DFT results

[SevenNet-0 (machine-learned potential)] Pd3Au2InSn2 intermetallic (Pmm2): E_form = -0.32 eV/atom
[r2SCAN] Li3Co3MnO8 (lithium cobalt manganese oxide) (R-3m): largest on-site spin moment = 2.880 μ_B
[HSE06] TlGaSSe (P-6m2): calculated E_g = 0.64 eV
[optB88-vdW] L10 PdHg: N(E) within ~0.2 eV of E_F = 0.256 states/eV per atom, ⟨v_F⟩ = 9.943 10⁵ m/s, ħω_p (directional average) = 6.758 eV, ħω_p,ab = 6.004 eV, bare c-axis plasma frequency ω_p,c = 8.057 eV, ⟨ρλ⟩ (orientational average) = 12.25 10⁻¹⁶ Ω m²